Simulation summary

HSE06 on r²SCAN geometries run on InGaZnO4 in a low-density amorphous state at 4.75 g/cm³, Zn atom (neighbours O at 1.94, 1.99, 2.00 and 2.02 Å; nearest metal Zn at 2.83 Å; 3.67 Å from the defect) at an O vacancy (charge +1; the missing O was bonded to 2 In and 1 Zn; nearest metals In at 2.1 Å, Zn at 2.4 Å, Zn at 2.8 Å, Zn at 3.7 Å and Ga at 4.0 Å) (remark: a learned potential made the glass; this form is never the stable one in HSE06) finished: local s spin magnetization inside the PAW sphere = 0.003 electrons, on-site p spin magnetisation within the PAW radius = 0.002 electrons, d-projected spin population within the atomic PAW sphere = 0.001 electrons